Computed values

r2SCAN+rVV10 gives Ca3BiTe in Cmce, #64 a B/G ratio of 1.48, a speed of sound (longitudinal) of 3.84 km s⁻¹, a v_t of 2.29 km s⁻¹, an average sound velocity of 2.54 km s⁻¹, a T_D of 237 K and a κ_min of 0.46 W/m·K.
DFT-r2SCAN predicts that TiRh5 in Cmmm, #65 (remark: metallic, and in good metals electrons carry most of the heat) has a B/G ratio of 1.87, a speed of sound (longitudinal) of 6.29 km s⁻¹, a v_t of 3.52 km s⁻¹, an average sound velocity of 3.91 km s⁻¹, a T_D of 485 K and a κ_min of 1.3 W/m·K.
r2SCAN+rVV10 gives stannite-type Cu2HgGeTe4 a B/G ratio of 2.43, a speed of sound (longitudinal) of 3.55 km s⁻¹, a v_t of 1.83 km s⁻¹, an average sound velocity of 2.05 km s⁻¹, a T_D of 201 K and a κ_min of 0.43 W/m·K.
r2SCAN+rVV10 gives Cs3LaAc2S6 in C2/m, #12 a B/G ratio of 1.86, a speed of sound (longitudinal) of 3.74 km s⁻¹, a v_t of 2.09 km s⁻¹, an average sound velocity of 2.33 km s⁻¹, a T_D of 215 K and a κ_min of 0.42 W/m·K.
r2SCAN+rVV10 predicts that Ca2La4Bi3N2 in I4/mmm, #139 (remark: metallic, and in good metals electrons carry most of the heat) has a B/G ratio of 1.96, a speed of sound (longitudinal) of 3.81 km s⁻¹, a v_t of 2.10 km s⁻¹, an average sound velocity of 2.34 km s⁻¹, a T_D of 227 K and a κ_min of 0.47 W/m·K.
r2SCAN+rVV10 gives Nb3Se5Cl7 in P21/m, #11 a B/G ratio of 1.59, a speed of sound (longitudinal) of 2.98 km s⁻¹, a v_t of 1.75 km s⁻¹, an average sound velocity of 1.94 km s⁻¹, a T_D of 197 K and a κ_min of 0.42 W/m·K.
DFT-r2SCAN predicts that Sc3MgC4 in Immm (remark: metallic, and in good metals electrons carry most of the heat) has a B/G ratio of 1.28, a speed of sound (longitudinal) of 9.18 km s⁻¹, a v_t of 5.68 km s⁻¹, an average sound velocity of 6.27 km s⁻¹, a T_D of 812 K and a κ_min of 2.2 W/m·K.
DFT-r2SCAN predicts that Ni2Sn3 in P63/mmc (remark: metallic, and in good metals electrons carry most of the heat) has a B/G ratio of 2.02, a speed of sound (longitudinal) of 4.60 km s⁻¹, a v_t of 2.51 km s⁻¹, an average sound velocity of 2.80 km s⁻¹, a T_D of 315 K and a κ_min of 0.76 W/m·K.
DFT-r2SCAN gives Pd3Ge in Pm-3m, #221 (remark: metallic, and in good metals electrons carry most of the heat) a B/G ratio of 3.22, a speed of sound (longitudinal) of 4.78 km s⁻¹, a v_t of 2.24 km s⁻¹, an average sound velocity of 2.52 km s⁻¹, a T_D of 306 K and a κ_min of 0.86 W/m·K.
DFT-r2SCAN gives Sr6MgAl2 in Immm, #71 (remark: metallic, and in good metals electrons carry most of the heat) a B/G ratio of 1.52, a speed of sound (longitudinal) of 3.68 km s⁻¹, a v_t of 2.18 km s⁻¹, an average sound velocity of 2.41 km s⁻¹, a T_D of 207 K and a κ_min of 0.37 W/m·K.
DFT-r2SCAN predicts that YIrC in P42/mmc (remark: metallic, and in good metals electrons carry most of the heat) has a B/G ratio of 2.34, a speed of sound (longitudinal) of 4.90 km s⁻¹, a v_t of 2.56 km s⁻¹, an average sound velocity of 2.86 km s⁻¹, a T_D of 334 K and a κ_min of 0.86 W/m·K.
DFT-r2SCAN gives Y2NiSi3 in Fmmm, #69 (remark: metallic, and in good metals electrons carry most of the heat) a B/G ratio of 1.39, a speed of sound (longitudinal) of 6.74 km s⁻¹, a v_t of 4.09 km s⁻¹, an average sound velocity of 4.52 km s⁻¹, a T_D of 509 K and a κ_min of 1.2 W/m·K.
DFT-r2SCAN predicts that Sr2PtZnN in P21/m, #11 (remark: metallic, and in good metals electrons carry most of the heat) has a B/G ratio of 2.54, a speed of sound (longitudinal) of 3.61 km s⁻¹, a v_t of 1.83 km s⁻¹, an average sound velocity of 2.05 km s⁻¹, a T_D of 218 K and a κ_min of 0.51 W/m·K.
DFT-r2SCAN gives Tm2Pd2In in P4/mbm, #127 (remark: metallic, and in good metals electrons carry most of the heat) a B/G ratio of 2.54, a speed of sound (longitudinal) of 3.78 km s⁻¹, a v_t of 1.92 km s⁻¹, an average sound velocity of 2.15 km s⁻¹, a T_D of 232 K and a κ_min of 0.56 W/m·K.
r2SCAN+U predicts that Y3CrO6 in R-3, #148 has a B/G ratio of 2.40, a speed of sound (longitudinal) of 6.98 km s⁻¹, a v_t of 3.62 km s⁻¹, an average sound velocity of 4.05 km s⁻¹, a T_D of 507 K and a κ_min of 1.4 W/m·K.
DFT-r2SCAN predicts that BaNiAgP in P4/nmm, #129 (remark: metallic, and in good metals electrons carry most of the heat) has a B/G ratio of 2.50, a speed of sound (longitudinal) of 3.59 km s⁻¹, a v_t of 1.83 km s⁻¹, an average sound velocity of 2.05 km s⁻¹, a T_D of 217 K and a κ_min of 0.51 W/m·K.